Simulation summary

r2SCAN molecular dynamics run on amorphous HfO2 loaded with 10.0 nm⁻² HCl, starting from the bare surface, recoil ejection of HCl from the surface, 0 K, 1.19 nm² cell, one trajectory, 0.4014 eV kick of HCl as one unit along the outward surface normal, not covalently bound, Cl 1.31 Å beneath the topmost atom (remark: may be off, as the trajectory didn't conserve energy well; a learned potential made the glass) finished: maximum retarding force on the recoiling HCl fragment = 0.17 eV/Å, upward displacement of the HCl at maximum restoring force = 0.53 angstrom, emission angle θ with respect to the surface normal as the HCl comes clear = 37 deg, E_∥ of HCl as it clears the surface = 0.04 eV, internal kinetic energy E_kin,int of HCl on clearing the surface = 0.00 eV, instantaneous kinetic energy of the substrate atoms as the HCl breaks clear = 0.01 eV